DFT results

At the HISS level, MgVO3 [Cmcm] shows a frequency of the lowest Γ-point optical mode (negative values denote imaginary frequencies) of 103.7 cm^-1.
At the SevenNet-0 (machine-learned potential) level, Ga5P3Sb2 [R3m] (+1.6% uniaxial strain along [11-20], other dimensions held) shows a frequency of the lowest Γ-point optical mode (negative values denote imaginary frequencies) of 27.58 cm^-1.